DFT results

Q: What does r2SCAN shifted to the HSE06 gap give for Cr₄SiSe₈ (F-43m)?
A: The coefficient of direct absorption for 589 nm light is 17 per μm and the maximum theoretical PV efficiency for a 0.5-micrometer-thick absorber (direct absorption only) is 22.7 %.